Simulation summary

Calculations on Ca2Pd3AgAs4 (P-4m2, #115) with r2SCAN yield an unscreened Drude plasma energy of 3.96 eV, a smallest eigenvalue of the unscreened plasma frequency tensor of 2.95 eV, an energy of the lowest plasmon mode of 14.02 eV, a localised surface plasmon Q factor (−ε1/ε2) for 633 nm light of 0.93, a percentage of solar radiation absorbed by an opaque slab of 40 % and a T_vis of a 10 nm film of 53 %.
With r2SCAN, we obtain for CaZrPt (P4/nmm) an unscreened Drude plasma energy of 3.62 eV, a smallest eigenvalue of the unscreened plasma frequency tensor of 1.98 eV, an energy of the lowest plasmon mode of 2.52 eV, an energy width of the transparent range above the plasmon of 0.00 eV, a percentage of solar radiation absorbed by an opaque slab of 53 % and a T_vis of a 10 nm film of 36 %.
Calculations on ScNiRhCu (Pmmm, #47) with r2SCAN yield an unscreened Drude plasma energy of 4.27 eV, a smallest eigenvalue of the unscreened plasma frequency tensor of 3.78 eV, an energy of the lowest plasmon mode of 11.97 eV, a percentage of solar radiation absorbed by an opaque slab of 42 %, a T_vis of a 10 nm film of 12 % and a width of the hyperbolic region of 0.00 eV.
With r2SCAN, we obtain for Ca2YMgS4 (P2/m) an unscreened Drude plasma energy of 3.52 eV, a smallest eigenvalue of the unscreened plasma frequency tensor of 3.17 eV, an energy of the lowest plasmon mode of 1.69 eV, an energy width of the transparent range above the plasmon of 2.48 eV, a percentage of solar radiation absorbed by an opaque slab of 68 % and a T_vis of a 10 nm film of 92 %.